First-principles data

With HSE06 on r²SCAN geometries, we obtain for an In atom (bonded to 6 O; 2.12 Å from the defect) at an O vacancy (charge +2; the missing O was bonded to 1 In and 2 Ga; nearest metals In at 2.1 Å, Ga at 2.3 Å, Ga at 2.5 Å, Ga at 2.6 Å and Ga at 3.5 Å) in a-InGaZnO (In:Ga:Zn = 2:3:1) (remark: such values missed their lab check, which had only other elements; a learned potential made the glass) an indium-115 quadrupolar coupling C_Q of 366 MHz.
With B3LYP-D4/C-PCM, we obtain for the fourth transition state in the aqueous cleavage of the Ge-O bond of Ge(OH)2F-OGe(OH)3 (a cluster model of GeO2) by acid hydrolysis with H3O⁺ (3 further explicit waters, etchant at 1 mol/L, associative path; at this point: Ge-O breaks) a Ge(central)–O(leaving) bond length of 2.673 Å and a magnitude of the imaginary wavenumber of 54 cm⁻¹.